- Nb5Mo (P4/mmm), Mn substituting for Nb (Mn(Nb)) (site 1 of 3), 1 in 20: r²SCAN+rVV10 DOS within ~0.4 eV of E_F 1.059 states/eV per atom
- HgZn3SeTe3 (R3m): DFT-LDA (remark: doubtful: it includes the strain energy of another functional's geometry) formation energy per atom -0.25 eV per atom